DFT results

r2SCAN+rVV10 run on aluminum(111) deposited on Nb₂AlC(0001) finished: work of separation = 4.04 J/m², shortest distance across = 2.64 Å, contact potential = -0.764 eV
r2SCAN+rVV10 run on zinc telluride (100) deposited on Cu₂CdSiTe₄(001) finished: work of separation = 0.905 J/m², shortest distance across = 2.55 Å, interface dipole = 0.676 eV
r2SCAN+rVV10 run on cadmium fluoride (110) deposited on copper niobium selenide (110) finished: work of separation = 0.814 J/m², shortest distance across = 1.88 Å, interface dipole = -0.378 eV
r2SCAN+rVV10 run on strontium titanate (100) deposited on zinc telluride (100) finished: work of separation = 0.764 J/m², shortest distance across = 1.93 Å, interface dipole = -2.71 eV
r2SCAN+rVV10 run on zinc oxide (101̄0) deposited on tin dioxide (110) finished: work of separation = 1.40 J/m², shortest distance across = 1.87 Å, interface dipole = -1.29 eV
r2SCAN+rVV10 run on Fm-3m CaS(100) on P3121 Te(10-10) finished: work of separation = 0.304 J/m², shortest distance across = 3.16 Å, interface dipole = -0.288 eV
r2SCAN+rVV10 run on potassium fluoride (100) deposited on Bi₂GeO₅(100) finished: work of separation = 0.663 J/m², shortest distance across = 2.45 Å, interface dipole = -2.75 eV
r2SCAN+rVV10 run on R-3c AlF3(01-12) on P42/mnm MgF2(100) finished: work of separation = 1.26 J/m², shortest distance across = 1.78 Å, interface dipole = 1.96 eV